compound & symmetry & system & experimental value & theory & remark & result \\
\hline
B2PN & P-4m2 & O substituting for P, 1 in 8 & - & PBEsol & - & net μ_spin per cell 0.978 μB; maximum local spin moment 0.069 μB \\
hafnium tin oxide HfSnO4 & Pmma, No. 51 & - & - & PBE0@PBE & - & computed band gap 5.44 eV \\
Zr4H7O & P-43m & Hf substituting for Zr, 1 in 8 & - & PBEsol & doubtful: it includes the strain energy of another functional's geometry & substitution energy 0.22 eV \\
TiMo3N4 & P63/mmc & - & - & MACE-MPA-0 (machine-learned potential) & - & mean atomic volume 10.0 Å3/atom \\
(10-10) Pb6S5Se surface & P-3m1, No. 164 & 11.1 Å thick layer & - & PBEsol & - & E_vac − E_VBM 4.93 eV \\
BaB6 & Pm-3m & Cs substituting for Ba, 1 in 4 & - & WC & doubtful: the moment doesn't fit the electron count, so bands are partly filled on this k-mesh & computed energy of the lowest unoccupied state relative to the highest occupied state 0.000 eV \\
BaSrF4 & P4/nmm & (100) surface, 6.3 Å film & - & PBEsol & - & E_vac − E_VBM 6.17 eV \\
tin silicide SnSi3 & I-42d, No. 122 & - & - & GFN1-xTB (tight binding) & - & mean atomic volume 17.5 Å3/atom \\
tantalum oxide Ta2O5 & Cmmm, No. 65 & (010)-oriented surface, 19.5 Å thick layer & bulk Ta2O5 (phase not stated): band gap = 3.9 eV & PBE & - & computed band gap 0.95 eV \\
Pt8SiGe3 & P4/mmm & - & - & PBE & - & computed band gap 0.00 eV \\
NbSiAs & - & thin film exposing the (100) face, film thickness ~10 Å & - & r2SCAN & - & density of states within about 0.2 eV of the Fermi energy 0.402 states/eV per atom \\
hafnium titanium nitride HfTiN & Cmmm, No. 65 & V_Ti^{×}, supercell size: 24 atoms, reference: pure elements & - & PBEsol & - & ΔE_f 3.73 eV \\
Ga5N2SbAs2 & P1, No. 1 & - & - & PBEsol & - & calculated density 5.933 g/cm^3; mean nearest-neighbour distance 2.138 Å; a-axis lattice constant 5.262 Å; b 6.362 Å; length of lattice vector c 6.498 Å; mean As–neighbor distance (4 nearest neighbors) 2.456 Å \\
(11-20) Al2PAs surface & R3m, No. 160 & 9.9 Å thick layer & - & PBE+D3(BJ) & - & electron affinity (EA) 4.65 eV \\
niobium antimonide Nb3Sb & P42/mmc, No. 131 & Pb_Sb, 25% Pb doping, -2.4% biaxial strain in the (001) plane & - & LDA & - & a-axis lattice constant 5.078 Å; length of lattice vector c 5.336 Å; mean dopant–neighbour distance over the 12 closest atoms 2.910 Å; relative change in volume per atom 0.858 % \\
Ga2AlAs2Sb & Cm & - & - & PET-OMat-S (machine-learned potential) & - & compression modulus 56 GPa \\